Calculated properties

- ordered Mg0.25Zn0.75O in No. 25, at a pressure of 5 GPa: SevenNet-l3i5+D3(BJ) (machine-learned potential) atomic volume 11.7 Å³ per atom
- TaNbAsP in No. 8, ε_[010] = +0.75%, uniaxial: DFT (PBEsol) atomic volume 16.3 Å³ per atom